Computed values

1. AlN, Al vacancy paired with a Mg dopant on an Al site, charge 0, spin 1, about Cs symmetry, nucleus: N with 3 Al at 1.89 to 1.90 Å, with the most spin: r²SCAN on HSE06 geometries (remark: the ground state is unsure; may be spin-contaminated; in a test radical the isotropic part was over 25% off the all-electron value) ¹⁴N isotropic hyperfine coupling constant 24.7 MHz, dipolar hyperfine coupling T of ¹⁴N (A∥ = A_iso + 2T) 18.7 MHz